Computed values

Crystal & Space group & expt. & Theory & Remark & Formation energy [eV per atom] \\
\hline
Sr2CaNSb & Imma & - & BLYP+D3 & - & -1.36 \\
SnBaLi$_{2}$O$_{4}$ & I$\bar{4}$2m, no. 121 & - & HSE & - & -2.11 \\
Ca$_{2}$SiO$_{4}$ & P2$_{1}$/m, no. 11 & Ca2SiO4 (phase not stated): formation enthalpy -538 kcal/mol (298 K) & MACE-MPA-0+D3(BJ) (machine-learned potential) & - & -3.24 \\
C$_{26}$H$_{17}$F$_{2}$NO$_{4}$ & P$\bar{1}$, no. 2 & - & HSE06+D3(BJ) & doubtful: it includes the strain energy of another functional's geometry & -0.22 \\